Calculated properties

| Crystal | Symmetry | Case | Method | Remark | Result |
|---|---|---|---|---|---|
| SiBr3Cl(ads) → SiBr2Cl(ads) + Br(ads) on hexagonal MoSi2(10-11) (Si termination) | - | - | harmonic transition-state theory on r²SCAN+rVV10//rev-vdW-DF2 | the same calculation in rev-vdW-DF2 missed its lab check on barriers; the surface itself rearranges | log10 of the forward rate coefficient in s⁻¹ at 200 °C 5.5; log10 of the forward rate coefficient in s⁻¹ at 300 °C 6.8; log10 of the forward rate coefficient in s⁻¹ at 400 °C 7.7; log10 of the site-normalized backward rate constant in s⁻¹ at unit coverages, 300 °C -3.5; log10 of the reaction probability per gas-surface collision at 300 °C -5.9 |
| amorphous In-Ga-Zn-O (In:Ga:Zn = 1:2:1) | - | O atom (bonded to 3 Ga; 3.06 Å from the defect) at an O vacancy holding one H (charge -1; as H on metal; the missing O was bonded to 1 In and 2 Ga; nearest metals Ga at 1.7 Å, Ga at 2.1 Å, Ga at 2.5 Å, In at 3.2 Å and In at 3.4 Å) | HSE06 on r²SCAN geometries | such values missed their lab check; a learned potential made the glass; metals trap two of the electrons, and in HSE06 such forms are almost never as stable as charge +1; includes a lasting rearrangement of the glass | ¹⁷O C_Q 6.13 MHz |
| diffusion of the Ni self-interstitial along the coincidence interface of Pnma NiSi(010) with Ta-terminated WC-type TaN(0001) | - | 5:19 coincidence cell, rotation angle 7.4°, TaN strained by 3.5% and -3% | r²SCAN | this method missed its lab check; an idealized interface; the defect's lowest form includes an antisite, and might come apart; a path might leave an antisite behind | ΔEm ([100]) 1.85 eV; ΔEm ([00-1]) 1.85 eV; lowest-direction migration energy relative to bulk -0.21 eV; migration barrier in the easiest direction minus the bulk's, plus the segregation energy -1.48 eV |
| rutile TiO2 | P42/mnm | Al on Ti's site next to interstitial H, charge -1, spin 1/2, about C1 symmetry, nucleus: O with 3 Ti at 1.87 to 2.03 Å, 2.03 Å from the atom with the most spin, the higher in isotropic coupling's size of 2 such | HSE06 | - | Fermi contact hyperfine coupling a_iso of ¹⁷O 5.84 MHz; axial component of the ¹⁷O hyperfine tensor, (A∥ − A_iso)/2 -2.61 MHz; ¹⁷O quadrupole coupling constant 1.38 MHz; asymmetry of the EFG tensor 0.89; local spin population from Voronoi analysis 0.015 electrons; atomic s spin population ρs (PAW sphere) -0.001 electrons |
| bare Si0.5Ge0.5(100), with buckled dimers (p(2×2)) | - | C atom (in C4H10AlO; bonded to H, O and 2 C) of reacted AlMe2(OiPr) (split into C4H10AlO (on Ge and Si) and CH3 (on Si)), coverage 0.82 per nm² | PBEsol ΔSCF on r²SCAN+rVV10 geometries | not checked against measurements; one random arrangement of the alloy; other products may be lower; less sure, as electrons probably drifted into a level that the hole pulls down | C 1s binding energy shift relative to C bonded to H, O and 2 C in gas-phase AlMe2(OiPr) 0.12 eV |
| bare 4H-SiC(11-20) | - | C atom (bonded to H, N and C, and to C of the surface; one of 2 alike) of intact adsorbed pyridine, surface coverage 0.93 nm⁻² | HSE06 ΔSCF on r²SCAN+rVV10 geometries | - | BE(C 1s) relative to E_vac of the surface prior to adsorption (single-line experimental calibration) 291.07 eV; carbon 1s core-electron binding energy shift (ΔCEBE) from the same level in the substrate 3.17 eV |
| the aqueous cleavage of the Al-N bond of AlF2(H2O)-NHAl(OH)2(H2O) (a cluster model of AlN) by H2O2 (keeping its O-O bond) | - | 3 further explicit waters, etchant at 1 mol/L, a path on which the metal first binds the new group | ωB97M-V/C-PCM//B3LYP-D4 | this method missed its lab check; includes the metal's uptake of water; the metal may hold too few waters; forms with a further bridge, which can be much lower, were left out | ΔGRC relative to isolated reactants (T = 25 °C) -25.3 kJ/mol; Gibbs free energy of the first transition state (Al-O bond formation) relative to the separated reactants at 25 °C 11.5 kJ/mol; intermediate free energy referenced to the free reactants (bond not yet broken, entering group other than water bonded to the metal, 25 °C) -20.4 kJ/mol; ΔG_TS2 (Al-N breaking + H transfer, T = 25 °C, relative to the free reactants) 37.3 kJ/mol; ΔG of the product complex vs. separated reactants (25 °C) -62.9 kJ/mol |
| CdI2-type hafnium disulfide | - | calcium-for-hafnium substitution | r²SCAN+rVV10 | - | nearest-neighbour Ca–S distance, charge state -2 2.71 Å; magnitude of the Ca displacement from its lattice site for defect charge -2 0.00 Å |
| Er-substituted SrHfO3 perovskite (2 Er replacing Hf, 1 O vacancy, 8-f.u. cell) | - | unstressed, most stable arrangement identified, Pm space group | r²SCAN+rVV10 | not checked against measurements; 4f levels left out | fractional contribution of oxygen to the valence band edge 0.86; fractional contribution of erbium to the valence band edge 0.09; proportion of the conduction band edge derived from erbium states 0.52; proportion of the conduction band edge derived from strontium states 0.23; proportion of the conduction band edge derived from oxygen states 0.21 |
| HCOO adsorbed on Ru(10-15) precovered with 0.6 cymene per nm² | - | 1.69 nm² cell, cymene: p-cymene | rev-vdW-DF2 | the search may have missed a lower arrangement of the layer | total net Bader charge summed over the adsorbate atoms -0.62 e; ΔΦ (after minus before adsorption) 0.05 eV; harmonic ν_max of the adsorbate 2951 1/cm |
| ruthenium–ligand bond scission Ru(CH3NC(CH3)NCH2)* → Ru* + CH3NC(CH3)NCH2* on Al/Ru-terminated RuAl(110) | - | - | rev-vdW-DF2 | this method puts whole depositions too far uphill | energy of reaction with all species adsorbed separately 0.12 eV |
| a bilayer of H-MoSeTe (Se-Mo-Te from the bottom) in AbA AcA stacking | - | sites lettered from the bottom, anions in capitals | optB86b-vdW | not checked against measurements; sensitive to the choice of valence shells | stacking energy relative to AbA BaB 86.35 meV per unit cell; van der Waals gap (distance between facing atomic planes) 3.912 Å |
| diffusion of the Si self-interstitial along the (103)[010] symmetric tilt grain boundary in C11b WSi2 | - | - | RPBE | not checked against measurements | migration barrier in the easiest direction minus the bulk's, plus the segregation energy -1.20 eV |
| CuCl(110) | - | ligand transfer Cl* + Hdmae → dmae* + HCl (dmae = 2-dimethylaminoethoxide), which hands dmae to a top Cu atom (originally bonded to 3 Cl), 1.60 nm² cell | RPBE//r²SCAN+rVV10 | r2SCAN+rVV10 missed its lab check on barriers; a bond has opened before the start, over an unknown barrier; a lower path may exist; other bonds change too; the product has a lower form; the saddle may be that of another motion; the whole slab distorted, so it may not be the real surface | overall activation barrier including product desorption (maximum energy increase from any state to a subsequent one) 2.09 eV |
| α-cristobalite SiO2(101) with 4.9 single silanols per nm² | - | band of the bend of CH bonded to two C and Hf (mixed with the C-C stretch of CH bonded to two C and Hf; the highest in wavenumber of 5 such; 2 modes per cell) at the reacting site before the step O-Hf(C5H5)(OH)2* + H2O → O-Hf(OH)3* + CpH (earlier: HfCp(NMe2)3 binds at O-H and loses NMe2 as HNMe2, then H2O replaces the grafted group's NMe2 with OH, releasing HNMe2 (twice)), 1.6 nm² cell | rev-vdW-DF2 | not checked against measurements | absolute IR intensity A per cell (E-field perpendicular to the surface) 1.0 km/mol |
| monoclinic HfO2 | P21/c | Sc on Hf's site next to interstitial H, charge +1, spin 1/2, about C1 symmetry, nucleus: H with 1 O at 0.98 Å and 1 Sc at 2.27 Å, part of the defect, 2.67 Å from the atom with the most spin | HSE06 | - | ¹H A-tensor principal component of least magnitude -1.76 MHz; ¹H hyperfine parameter A2 (principal values ordered by magnitude) -3.78 MHz; largest-magnitude eigenvalue of A(¹H) 6.31 MHz |
| (111) face of bare iridium | - | ordered monolayer of the carboxylic acid C11H5F17O2 (R-COOH → RCOO* + ½ H2, R = 1H,1H,2H,2H-perfluorodecyl), areal density 3.14 nm⁻², 2-molecule supercell | BEEF-vdW on rev-vdW-DF2 geometries | not checked against measurements; a thicker slab probably binds a little more strongly | ΔE_rxn per molecule (vs uncoated surface + gas, negative if favourable) -1.30 eV |
| an extra Pt atom in amorphous Ni50Ta50 | - | relaxed from the largest voids, mean over sites | RPBE on r²SCAN geometries | not checked against measurements; a learned potential made the glass | solution energy with respect to elemental bulk Pt -0.52 eV; saddle-point solution energy of the lowest-barrier hop vs. bulk Pt 1.03 eV |
| beta-gallium oxide | C2/m, monoclinic | indium-for-gallium substitution neighboring a beryllium-for-gallium substitution, charge 0, spin 1/2, on the Ga site with 4 O at a mean 1.84 Å and the Ga site with 6 O at a mean 2.00 Å, about C1 symmetry, nucleus: O with 1 Be at 1.84 Å, 1 Ga at 2.10 Å and 1 In at 2.22 Å, with the most spin | HSE06 | - | Fermi contact hyperfine coupling a_iso of ¹⁷O -50.5 MHz; axial component of the ¹⁷O hyperfine tensor, (A∥ − A_iso)/2 -130 MHz; ¹⁷O quadrupole coupling constant -13.9 MHz; asymmetry of the EFG tensor 0.15; local spin population from Voronoi analysis 0.891 electrons; atomic s spin population ρs (PAW sphere) 0.013 electrons |
| one V atom on suspended single-layer 1H-MoSe2 with one O substituting for Se on the upper side | - | activated state for permeation through the membrane | r²SCAN+rVV10 | - | minimum V–Se separation 2.31 Å; deformation energy, E_def, of the 2D sheet 4.97 eV |
| R-3c α-Ga2O3 with 1.56% Zr_Ga (Zr concentration 6.5×10²⁰ cm⁻³) | - | periodically doped with neutral impurities, r2SCAN cell parameters from before doping, excluding SOC | LAK on r²SCAN geometries | not checked against measurements | EF relative to the CB edge (undoped host, rigid bands, equal number of added electrons) 0.864 eV; DOS at the Fermi level in the rigid-band approximation (undoped host, same electron density) 1.3e+21 per eV per cm³ |
| Mo(C6H6)(ads) → Mo(ads) + C6H6(ads) on Mo(321) | - | - | harmonic transition-state theory on RPBE//rev-vdW-DF2 | an adsorbate's ring lies on the surface, and has nearly left its metal | log10 of the forward rate coefficient in s⁻¹ at 200 °C 9.2; log10 of the forward rate coefficient in s⁻¹ at 300 °C 9.9; log10 of the forward rate coefficient in s⁻¹ at 400 °C 10.4 |
| NH2-, OH- and NH-terminated amorphous Si2N2O (1.7, 3.4 and 3.4 per nm², respectively) | - | C atom (in C2HF3O2; bonded to 2 O and C, and to N of the surface) of reacted CF3COOH (inserted into a surface Si-N bond), surface coverage 0.85 nm⁻² | r²SCAN on r²SCAN+rVV10 geometries | one small patch, and a learned potential made the glass; the surface is metastable, as it has a lower form; other products may be lower | initial-state Bader charge of C (no core hole) 1.56 e; final-state Bader charge of C, including the core-hole charge 0.38 e; Bader electrons gained by the adsorbate upon core-hole creation (overestimates the charge transfer) 0.76 |
| monolayer H-terminated Ge(111) (one H per top Ge atom) after uptake of a further 6.4 H atoms per nm² | - | removal of one surface atom as GeH4(g), cell area 1.25 nm² | r²SCAN+rVV10 | not checked against measurements; a rebuilt layer, which a real surface needn't reach; an upper bound | removal energy of the most easily removed site found, with surface species providing any ligands 0.84 eV |